Calculated properties

calcium wolframate in I41/a, Gd_Ca defect by r2SCAN with HSE06 band edges (remark: further charges may be stable) -> ZPL energy for hole capture by the 0 charge state 4.44 eV, relaxation energy E_rel (hole capture, initial charge 0) 0.96 eV, avg. phonon energy (h⁺ capture at q = 0) 84 meV, lower limit on the Huang–Rhys factor for hole capture by a center of charge 0 11.4, ΔEb (classical, nonradiative hole capture, q = 0) 3.16 eV, luminescence band maximum for radiative capture of a hole by the defect with charge 0 3.48 eV
monoclinic gallium sesquioxide, C_O defect, 4i site at (0.5, 0, 0.76) by HSE06 (remark: further charges may be stable) -> E(4+/3+) - E_VBM 1.70 eV, E_CBM - E(4+/3+) 2.50 eV, E(3+/2+) - E_VBM 1.74 eV, E_CBM - E(3+/2+) 2.47 eV, E(2+/0) - E_VBM 1.96 eV, E_CBM - E(2+/0) 2.25 eV
Hf-Ti-Cu-Sn compound HfTiCu2Sn4 in P4mm by r2SCAN -> theoretical band-gap energy 0.00 eV
hafnium(IV) oxide, diffusion of interstitial He, monoclinic, charge state 0 by RPA+ on r2SCAN's orbitals (remark: this method missed its lab check) -> ΔEm for migration in the (1 0 0) plane 1.81 eV